formula & symmetry & system & observed & method & remark & result \\
\hline
CrTiO3 & No. 2 & - & - & r²SCAN+U & - & shear modulus 97 GPa; Young's modulus 252 GPa \\
Ca7BeMn8Te8O48 & No. 1 & - & - & r²SCAN+U & - & bulk modulus 113 GPa \\
Si9C9F & No. 156 & - & - & r²SCAN+rVV10 & - & computed band gap 1.2 eV \\
PdRuSbTe3 (101) surface & No. 6 & - & - & r²SCAN+rVV10 & - & surface energy 0.8 J/m2 \\
LaAsTe & Pnma & - & - & derived from HSE06, and from the study of doping limits (r²SCAN+rVV10, against HSE06's band edges) & - & span between the two doping limits 1.59 eV \\
PtGe15O32 & No. 5 & - & - & r²SCANh & - & volume 9 Å³/atom \\
CaNi2O5 & No. 2 & - & - & r²SCAN+U+rVV10 & - & bulk modulus 137 GPa \\
YRh3 (01-15) surface & No. 166 & - & - & r²SCAN & - & work function 4.0 eV \\
sarcopside ferrous phosphate & No. 14 & - & density 3.94 g/cm³ (sarcopside, calculated from X-ray cell) & r²SCAN+U & - & density 3.91 g/cm³; energy above competing phases -26 meV/atom \\
Hf7Pd8Sn4Sb4 & No. 119 & - & - & r²SCAN+rVV10 & - & shear modulus 54 GPa; Young's modulus 142 GPa \\
thallium tungstate & No. 2 & - & Tl2WO4 (phase not stated): formation enthalpy -1159 kJ/mol (298 K) & r²SCAN & - & formation energy -1.8 eV/atom \\
ScMnB2 & No. 62 & - & - & r²SCAN & - & shear modulus 140 GPa; Young's modulus 321 GPa \\
IrPtSi & No. 216 & - & - & r²SCAN & - & shear modulus 101 GPa; Young's modulus 267 GPa \\
WRuPd & R-3m & - & - & GGA-PBEsol & - & density 14.95 g/cm³; energy above competing phases 80 meV/atom; states at Fermi level 0.65 per eV per atom \\
Ni5Mn2O8 (110) surface & No. 71 & - & - & r²SCAN & - & surface energy 1.0 J/m2 \\
Y4V3SiO16 & No. 8 & - & - & r²SCAN+U & - & bulk modulus 140 GPa \\
BaHfZr5Pb & No. 63 & - & - & r²SCAN & - & density 7.44 g/cm³; energy above competing phases 91 meV/atom; cohesive energy 5.08 eV/atom; states at Fermi level 1.07 per eV per atom \\
PaCuC & No. 131 & non-spin-polarized & - & r²SCAN & - & volume 16 Å³/atom \\
SrSc2Hf4S12 & P-31m & - & - & r²SCAN & - & electronic permittivity by r2SCAN 6.33 \\
Sr6CrTi5IrV11O48 & No. 1 & - & - & r²SCAN & - & formation energy -2.8 eV/atom \\
Ag2ZnBe3Al2Te8 & No. 1 & - & - & r²SCAN+rVV10 & - & net magnetic moment 0.0 μB/atom \\
Ti2TaAu3C2 & No. 166 & - & - & r²SCAN & - & formation energy -0.6 eV/atom \\
Hf2Ta4Rh5Ir2Sb7 (031) surface & No. 1 & - & - & r²SCAN & may be polar & surface energy 1.8 J/m2 \\
Ag3Al5S9 & No. 9 & - & - & HSE & - & computed least direct gap 3.09 eV \\
cubic antiperovskite Mg3SbN & - & - & - & HSE06 with spin-orbit coupling where it matters, at 300 K & - & density-of-states mass of the holes in HSE06 0.56 mₑ \\
Zr3N4 & R3m & - & - & GGA-PBEsol & - & net magnetic moment 0.0 μB/atom \\
LiCaLaWO6 & No. 2 & - & - & r²SCAN & - & net magnetic moment 0.0 μB/atom \\
MgFeRh2 (210) surface & No. 225 & - & - & r²SCAN & - & surface energy 2.1 J/m2 \\
ordered In0.25Al0.75Sb & No. 26 & - & - & r²SCAN & - & bulk modulus 53 GPa \\
NaLiSiB3 & No. 186 & - & - & r²SCAN & - & formation energy -0.2 eV/atom \\
Mg2SnSe4 & No. 91 & - & - & HSE & - & computed band gap 1.6 eV \\
Li4Mo3S5 & No. 2 & - & - & r²SCAN & - & shear modulus 31 GPa; Young's modulus 79 GPa \\